Ni₅Pd₇ (No. 12), (001)-oriented surface
functional: r2SCAN
surface energy γ: 1.5 J/m2

Y₉AcN₁₀ (No. 129)
functional: r2SCAN
cell volume per atom: 15 Å³/atom

Cr₅O₁₂ (No. 198)
functional: r²SCAN+U
ΔE_f: -1.8 eV atom⁻¹
measured: Cr5O12 (Pbcn): formation enthalpy = -2888.9 kJ/mol, or -1.7613 eV/atom (298 K)

Sr2PtO4 (P-62m), (20-21) surface
functional: r2SCAN
remark: may be polar
surface energy γ: 1.3 J/m2